Computed values

Task: estimate the rev-vdW-DF2 result for Cl-precovered Mo(321) (7.2 Cl per nm²) with adsorbed SiH₃ (1.11 nm² cell) (remark: this method missed its lab check on clean surfaces).
Answer: formation energy relative to SiH₄(g) and H₂(g) -1.80 eV and E_ads − E_ads(clean surface), positive if weaker 0.64 eV

Task: estimate the DFT (r2SCAN) result for heavily selenium-doped In₂O₃ (Ia-3) with 6.25% indium-site substitution (1.9×10²¹ cm⁻³) (periodic array of neutral dopants, site beside 6 O, at the undoped r2SCAN lattice, site symmetry 1) (remark: not checked against measurements; another form is close in energy, and other methods may prefer it).
Answer: average first-shell distance around selenium 2.152 Å, smallest interatomic separation between Se and its nearest neighbors (NN) 1.779 Å, longest Se nearest-neighbor bond length 2.681 Å, deviation of the selenium position from the ideal site 0.25 Å, mean nearest-neighbour distance at the substitution site in the pristine host 2.189 Å and average linear lattice strain if the cell were allowed to relax 0.396 %

Task: estimate the RPBE + harmonic transition-state theory on rescaled r²SCAN geometries and vibrations result for Sᵢ diffusion in Si₂Ta in No. 180 (at rest S takes a site of Si and pushes that atom out, in the fastest direction, along [001]) (remark: not checked against measurements; one saddle of the network is mostly a move of host atoms, with an assumed prefactor; most of the impurity would be trapped at vacancies, so a measured diffusivity would be lower; reaching this path from the most stable site may cost more).
Answer: log10 diffusivity (m²/s, T = 100 °C) -15.0, log10 diffusivity (m²/s, T = 400 °C) -11.6, log10 diffusivity (m²/s, T = 800 °C) -10.0, activation energy for diffusion from the Arrhenius slope at 400 °C 0.57 eV and log₁₀ of the diffusivity prefactor in m²/s at 400 °C -7.3

Task: estimate the harmonic transition-state theory on rev-vdW-DF2 result for the surface reaction NiCl₂* → NiCl* + Cl* on nickel-terminated δ-Ni₂Si(100) (axes b < a < c) precovered with 9.6 oxygen atoms/nm² (1.05 nm² cell) (remark: this method missed its lab check on clean surfaces' barriers; the layer has a lower arrangement that the search missed; the barrier may be too high, as the path starts above the reactants' lowest state; the surface itself rearranges; the layer rearranges into a higher form than its reference, and a lower one may exist; may include a further rebuilding of the surface; the saddle is mainly another motion than the bond's breaking).
Answer: log10 of the reactive sticking coefficient at 300 °C, neglecting site blocking by the layer 0.0

Q: What does r²SCAN on HSE06 geometries give for a pair made of yttrium replacing hafnium and gallium replacing hafnium in HfO₄Zr in No. 7 (polar orthorhombic phase, Hf and Zr in alternate (001) planes, charge -1, spin 1/2, about C1 symmetry, nucleus: Zr with 7 O at 2.02 to 2.27 Å, 2.27 Å from the atom with the most spin) (remark: a lower, rearranged state exists; the isotropic part is numerically unsure by about 3 MHz; the isotropic part lacks core polarization; in a test radical the isotropic part was over 25% off the all-electron value)?
A: The ⁹¹Zr isotropic hyperfine coupling constant is 5.39 MHz.

Task: estimate the DFT (r2SCAN) result for zinc blende Al₀.₇₅Sc₀.₂₅N with As on 8.33% of the anion sites (stress-free, one quasi-random Al36Sc12N44As4 cell) (remark: the same calculation in HSE06 missed its lab check).
Answer: calculated Eg (counting any defect levels) 2.02 eV

Task: estimate the DFT (r2SCAN) result for the polar Pca2₁ phase of ZrO₂ with 6.25 cat.% La and Cl on 3.12% of anion sites (stress-free, one quasi-random Zr30La2O62Cl2 cell) (remark: not checked against measurements).
Answer: Hill-averaged bulk modulus 178 GPa and Hill-averaged shear modulus 94 GPa

Q: What does r²SCAN+rVV10 give for a C atom (in C5H7CuO2; bonded to 3 H and C; one of 2 alike) of the adsorbed product of the step Cu(acac)2 → Cu(acac)* + acac* on adsorbate-free Al(111) (coverage 0.91 per nm²) (remark: the product may have lower forms)?
A: The length of the shortest carbon–hydrogen bond is 1.09 Å, the longest C–H bond length is 1.10 Å, the bonded C–C distance is 1.49 Å and the height along the surface normal, measured from the adsorbate-free slab's topmost heavy atom is 3.5 Å.

Q: What does DFT (r2SCAN) give for an In atom (bonded to 6 O; 2.71 Å from the defect) at interstitial H (charge +1; as a hydroxyl; nearest metals Zn at 2.4 Å, In at 2.6 Å, In at 2.7 Å, In at 3.0 Å and In at 3.1 Å) in amorphous oxide of In and Zn in the atomic ratio 5:1 (remark: not checked against measurements; a learned potential made the glass; without the cell's charged background, about 0.2 eV higher per unit of positive charge; with the core hole its sign may differ)?
A: The initial-state In 1s core-level binding energy shift relative to the In average in the defect-free film is 0.43 eV and the initial-state chemical shift of the In 1s XPS binding energy from the same atom's defect-free value is 0.10 eV.

Task: estimate the DFT (r2SCAN) result for silver replacing gallium in AsGa (net spin 1 μB at charge -1 and 0 μB at charge -2) (remark: this method missed its lab check).
Answer: transition level ε(2-/-) measured from the VBM 0.48 eV and transition level ε(2-/-) measured down from the CBM 0.48 eV
As measured, AsGa (F-43m) has a defect level above the valence band of 0.238 eV (for Ag, acceptor, second of two levels).

Q: What does rev-vdW-DF2 give for a Cl monomer on bare NiAl(110) (remark: the same calculation in r2SCAN+rVV10 missed its lab check on barriers)?
A: The adatom migration barrier for hopping in the most favourable direction is 0.016 eV and the Ea for hopping along the second-fastest diffusion direction is 0.117 eV.

Q: What does ωB97M-V/SMD//B3LYP-D4 give for the aqueous oxidation of the In-N bond of In(OH)2(H2O)-NH2 (a cluster model of InN) by Br2 (3 further explicit waters, etchant at 1 mol/L, multistep oxidation) (remark: this method missed its lab check; includes the metal's uptake of water; the metal may hold too few waters)?
A: The ΔG of the product complex vs. separated reactants (25 °C) is -66.2 kJ mol⁻¹.

Task: estimate the harmonic transition-state theory on RPBE//rev-vdW-DF2 result for the reaction MoH2Cp2* + H* → MoHCp2* + H2* on Si-terminated tetragonal MoSi2(112) precovered with 7.3 H per nm² (1.65 nm² cell) (remark: the surface itself rearranges; may be too fast, as any rise to the separated fragments isn't counted).
Answer: log10 k_fwd (s⁻¹ per site, unit coverages) at 200 °C 1.7, log10 k_fwd (s⁻¹ per site, unit coverages) at 300 °C 3.6 and log10 k_fwd (s⁻¹ per site, unit coverages) at 400 °C 5.0

Task: estimate the DFT (r2SCAN) result for a Si dangling bond back-bonded to three O atoms near the SiO₂/Si(110) interface (4.3 Å into the amorphous SiO2 from interface 2, total charge 0, reaction: Si• + HCl → Si-Cl + H) (remark: one path at one site in one model; the path dips below its end; not checked against measurements).
Answer: ΔEFS vs. DB⁰ + HCl(g) -0.24 eV

Q: What does ωB97M-V/SMD//B3LYP-D4 give for the second intermediate (IM2) in Si-N bond cleavage by HF(aq) in silicon nitride modeled as the cluster SiF₃-NHSiH₃ (4 further explicit waters, etchant at 1 mol/L, associative path; at this point: adduct)?
A: The Wiberg bond order between the central Si and the leaving N is 0.47, the charge of the central Si in Knizia's intrinsic atomic orbital scheme is 2.06 e and the intrinsic atomic orbital (IAO) charge of the departing nitrogen is -0.96 e.

Q: What does ωB97M-V//r²SCAN+rVV10 give for the reaction Ga* + 3 F* + 3 NH3(g) → Ga vacancy + Ga(NH2)3(g) + 3 HF(g) at a top Ga atom (originally bonded to 3 F and 2 O) on fluorinated β-Ga₂O₃(010) with 11.6 F/nm² (1.37 nm² cell) (remark: r2SCAN+rVV10 missed its lab check on which materials etch; the surface is metastable, as it has a lower form)?
A: The total reaction energy per atom removed is 6.21 eV.